crystal & space group & system & method & avg. NN distance r$_{NN}$ [Å] & film thickness (nucleus to nucleus) [Å] & min. internuclear distance [Å] \\
\hline
tetragonal Y$_5$CuGa$_4$ (1 0 1) & #123 & film 10.2 angstroms in thickness & r²SCAN & 2.941 & 9.697 & 2.768 \\
tetragonal BaScAu (1 0 0) & #129 & film 12.0 angstroms in thickness & r²SCAN & 2.907 & 10.23 & 2.658 \\
Mg2NiSi & P63/mmc & (10-10) surface, 7.1 Å film & r²SCAN & 2.454 & 5.558 & 2.197 \\
orthorhombic BaYNO (1 0 0) & #29 & film 3.6 angstroms in thickness & HSE & 2.247 & 1.617 & 2.152 \\
trigonal Hf$_2$Ni$_4$ZnGa (11-20) & #164 & film 10.1 angstroms in thickness & r²SCAN & 2.458 & 8.223 & 2.402 \\
SrPdAuSn2 & P4/nmm & (100) surface, 7.0 Å film & r²SCAN & 2.840 & 5.157 & 2.626 \\
hexagonal Sr$_2$PdCuAs$_2$ (11-20) & #187 & film 8.4 angstroms in thickness & r²SCAN & 2.614 & 6.680 & 2.325 \\
hexagonal Zr$_3$Rh$_2$NiGa$_3$ (10-10) & #189 & film 12.3 angstroms in thickness & r²SCAN & 2.596 & 10.61 & 2.477 \\
cubic MoO$_2$ (1 1 0) & #225 & film 8.7 angstroms in thickness & HSE & 2.051 & 6.905 & 1.990 \\
tetragonal HfGeTe (1 0 0) & #129 & film 9.6 angstroms in thickness & GGA-PBEsol & 2.803 & 8.014 & 2.687 \\
hexagonal YCuP (11-20) & #187 & film 11.7 angstroms in thickness & r²SCAN & 2.476 & 9.813 & 2.240 \\
HgZn4S4Se & Imm2 & (100) surface, 3.9 Å film & r²SCAN & 2.286 & 2.687 & 2.238 \\